{"formula": "CaRe2Si2", "sg": "I4/mmm, tetragonal", "xc": "DFT (PBEsol)", "ω_p,min over all directions [eV]": 1.78, "max. eigenvalue of the ω_p tensor [eV]": 5.04, "√⟨v_F²⟩ [10⁵ m/s]": 4.42, "ρλ product [10⁻¹⁶ Ω m²]": 12.7, "ρλ along the best axis [10⁻¹⁶ Ω m²]": 9.2, "ρ_0λ along the worst transport axis [10⁻¹⁶ Ω m²]": 53.7}
{"formula": "ThHf(CN2)N2", "sg": "Cmcm, orthorhombic", "xc": "DFT (r2SCAN)", "ε_inf": 6.10, "lowest Γ-point optical vibrational wavenumber [cm^-1]": 44, "wavenumber of the highest vibrational mode at the Brillouin zone center with TO–LO splitting [cm^-1]": 2072, "mean wavenumber of the polar vibrational modes [cm^-1]": 89}
{"formula": "BaCaSi", "sg": "Pnma, orthorhombic", "case": "gap: own, wavelength: 589, thickness: 500", "xc": "DFT (r2SCAN)", "Δn at 589 nm": 0.502}
{"formula": "RbI2Br", "sg": "Pnma", "xc": "r2SCAN+rVV10", "cell volume per atom [Å³ per atom]": 39.1}
{"formula": "KNaSb2S4", "sg": "P21", "xc": "r2SCAN+rVV10", "calculated electronic band gap [eV]": 1.82}
{"formula": "KBiTi2O6", "sg": "I4mm, tetragonal", "xc": "DFT (r2SCAN)", "magnetic moment per atom [μB/atom]": 0.00}
{"formula": "HgZn3Te4", "sg": "I-42m, tetragonal", "xc": "r2SCAN+rVV10", "cell volume per atom [Å³ per atom]": 29.6}
{"formula": "Sr2Hg3Pb", "sg": "P3m1, trigonal", "xc": "DFT (r2SCAN)", "calculated density [g/cm³]": 9.13, "decomposition energy ΔE_d (compound minus competing phases) [meV atom⁻¹]": 16, "cohesive energy [eV per atom]": 1.86, "N(E_F) [per eV per atom]": 0.47}